First-principles data

compound, system, functional, remark, interatomic distance from S averaged over its first nearest neighbors (1NN) [Å], shortest bond length around S [Å], longest bond length around S [Å], S off-centering distance [Å], average first-shell distance around the replaced atom in the undoped lattice [Å], mean linear eigenstrain of the cell [%]
R3m InGaZnO₄ with S substituted for 1.56% of the O atoms (7.7×10²⁰ cm⁻³), "crystal with Ga and Zn in separate layers, periodic array of neutral dopants, site beside 1 Ga and 3 Zn, at the undoped r2SCAN lattice, site symmetry 3m", r2SCAN meta-GGA, "not checked against measurements; another form is close in energy, and other methods may prefer it", 2.252, 2.238, 2.293, 0.20, 1.988, 0.296